First-principles data

Crystal, Symmetry, System, Functional, Remark, Result
monoclinic hafnium oxide, -, "interstitial Co atom (Coᵢ), net spin 2 μB at charge +1 and 1 μB at charge 0, in a metastable form at charge +1", HISS + one-dimensional multiphonon theory with HSE06 coupling, "near or past the s-wave limit, so it only shows fast capture; such values missed their lab check badly, and real capture can be far faster", "direct NMP electron capture cross section, 300 K, charge state +1 9.8e-14 cm²"
4H-SiC, P63mc, "B on Si's site next to a vacancy of Si, on the hexagonal site of Si and the hexagonal site of Si, net spin 1 μB at charge 0 and 0 μB at charge -1", r2SCAN + one-dimensional multiphonon theory with HSE06 coupling, "the same atoms are lower as another defect; may be a broken-symmetry spin state; the spin is unsure; from an extrapolated curve; other routes probably dominate; such values missed their lab check badly, and real capture can be far faster", "direct NMP electron capture cross section, 300 K, charge state 0 5.8e-24 cm²"
gallium nitride (GaN), -, "substitutional Pt on the Ga site (Pt_Ga), net spin 1 μB at charge +2 and 2 μB at charge +1", r2SCAN + one-dimensional multiphonon theory with HSE06 coupling, "such values missed their lab check badly, and real capture can be far faster", "direct nonradiative multiphonon hole capture cross section at T = 300 K, initial charge state +1 8.3e-18 cm²"
beta-Si3N4, P63/m, "vacancy of N, on the N site with 3 Si neighbours at a mean 1.74 Å, net spin 1 μB at charge 0 and 0 μB at charge -1, in a metastable form at charge 0", HSE06 + one-dimensional multiphonon theory, "other routes probably dominate; such values missed their lab check badly, and real capture can be far faster", "direct nonradiative multiphonon hole capture cross section at T = 300 K, initial charge state -1 1.8e-20 cm²; direct nonradiative multiphonon hole capture cross section at T = 150 K, initial charge state -1 1.4e-20 cm²; direct nonradiative multiphonon hole capture cross section at T = 450 K, initial charge state -1 4.8e-20 cm²; hole capture coefficient Cp at 300 K by direct multiphonon capture, initial charge state -1 2.1e-13 cm³/s; Ea(σp) near 300 K, q = -1 before capture 0.04 eV"